B3LYP-D4/C-PCM with 12 explicit outer waters run on [Co(C6H4O7)(H2O)3]⁻(aq), octahedral, singlet, ligand bound by 1 alcohol O and 2 carboxyl O; ligand, in any protonation state: citrate finished: mean interatomic distance from Co to the ligand's alcoholic O = 1.834 Å, dav(Co–O_carboxyl) = 1.883 Å, average Co–O distance to the coordinated water molecules = 1.970 Å, number of solute–outer water hydrogen bonds with the solute as donor = 5, nHB accepted from outer-shell waters = 8